Calculations on Lu2OsPd (P4/mmm) with DFT (r2SCAN) yield a DOS(E_F) of 0.26 per eV per atom.
Calculations on Au2ZnAl (P4mm) with DFT (r2SCAN) yield a DOS(E_F) of 0.24 per eV per atom.
With r²SCAN+rVV10, we obtain for CaZrSb (I4/mmm) a DOS(E_F) of 0.77 per eV per atom.
Calculations on K4MnNp3Te8 (R-3m) with r²SCAN+rVV10 yield a DOS(E_F) of 0.15 per eV per atom.